Within DFT-r2SCAN, FeSi22O44(PO4) (P1) is found to have a volume of 13 Å³/atom. AlF3 (P1, triclinic) was studied in DFT-HSE06, where its theoretical least direct gap equals 9.31 eV. In the lab, AlF3 (R-3c) shows a band gap of 11.0 eV (approximate value). Mg2HgSe3 (Cc) was studied in HSE06 with spin-orbit coupling, where its excess of the least direct gap over the band gap by HSE06 with spin-orbit coupling equals 0.00 eV and its narrowing of HSE06's band gap by spin-orbit coupling equals 0.11 eV. Within r2SCAN+rVV10, SeO2 (P42/mbc) is found to have a binding energy of chains of 356 meV/Å and a binding energy of chains without the dispersion term of 267 meV/Å. Within DFT-r2SCAN, Au2CrAl (I4/mmm, tetragonal) is found to have an energy above competing phases of 29 meV/atom and a states at Fermi level of 0.28 per eV per atom. Within DD-RSH-CAM with spin-orbit coupling, 1T-HfS2 (P-3m1) is found to have a theoretical excess of the least direct gap over the band gap by DD-RSH-CAM of 0.92 eV. A (131) slab of GeMoO4 (Cmmm, orthorhombic) was studied in r2SCAN+U, where its surface energy equals 1.4 J/m2. NaTa12Nb4W5Te2 (P4/mmm, tetragonal) was studied in DFT-r2SCAN, where its density equals 14.11 g/cm³, its energy above competing phases equals 65 meV/atom, its cohesive energy equals 7.06 eV/atom and its states at Fermi level equals 0.84 per eV per atom. Within r2SCAN+U, Y2MnV2Si3O12 (I41/acd) is found to have a density of 4.60 g/cm³. Within DFT-r2SCAN, SrAu2SnS4 (C222_1, orthorhombic) (elements: metals) is found to have an energy of the cheapest swap of two unlike atoms of 1.68 eV. LaY10AcN12 (P4mm, tetragonal) was studied in DFT-r2SCAN, where its bulk modulus equals 124 GPa. In8AlAs9 (I-4m2, tetragonal) was studied in the study of doping limits (r2SCAN+rVV10, against HSE06's band edges), where its p-type doping limit above the valence-band top equals -0.44 eV and its n-type doping limit below the conduction-band bottom equals -1.02 eV. Within r2SCAN+rVV10, DyAl3C3 (R3m, rhombohedral) is found to have a bulk modulus of 167 GPa. RaHfN2 (R-3m) was studied in DFT-HSE06, where its theoretical least direct gap equals 0.67 eV and its theoretical band gap with spin-orbit coupling equals 0.07 eV. A (111) slab of Cd30SnSe21S11 (Cm, monoclinic) was studied in r2SCAN+rVV10 (remark: may be polar), where its surface energy equals 0.5 J/m2. Within r2SCAN+rVV10, Mg (P2/m) is found to have a density of 1.64 g/cm³, an energy above competing phases of 60 meV/atom, a cohesive energy of 1.76 eV/atom and a states at Fermi level of 0.36 per eV per atom. As measured, Mg (P63/mmc) has a density of 1.74 g/cm³ (cast) and a cohesive energy of 35 kcal/mol (298 K).